1. Sr3Ag2Zn2Sb4 (P-3m1): MACE-MPA-0 (machine-learned potential) (remark: without LO-TO splitting) highest zone-center phonon frequency 151 cm-1
2. Mg4Pt2PdIn (R-3m): DFT-PBEsol formation energy -0.61 eV/atom
3. TiPd2Ag4 (C2/m): PET-MAD-S 1.6 (machine-learned potential) shear modulus (Hill average) 39.92 GPa, Young's modulus (Hill average) 107.2 GPa, Poisson's ratio (Hill average) 0.343, longitudinal speed of sound in a polycrystal 4.082 km/s, transverse speed of sound in a polycrystal 1.995 km/s, elastic Debye temperature 262.7 K
4. Lu2W2C3 (C2/m): DFT-PBEsol density of states within about 0.2 eV of the Fermi level 0.291 states/eV per atom
5. TaNbO5 (Cm), +4.5% shear strain between [001] and [010]: DFT-r2SCAN (remark: doubtful: it relaxed to a cell whose proportions differ from the given one's by over 8%) energy relative to the unstrained cell 2.351 meV/atom, shear stress 0.949 GPa
6. NaYSn2O6 (P4/mmm), on the lattice of NaLaSn2O6: DFT-PBEsol hole mass (harmonic mean over directions) 1.631 m_e
7. Pb2TeS (P4/mmm): DFT-r2SCAN lowest optical phonon at the zone centre (negative if imaginary) -88.83 cm⁻¹
8. Ir3Fe3Cu2 (Cmmm), -1.2% biaxial strain in the (001) plane: DFT-r2SCAN density of states within about 0.2 eV of the Fermi level 0.686 states/eV per atom, spin polarisation near the Fermi level -10.80 %, largest spin moment on one atom 3.024 μB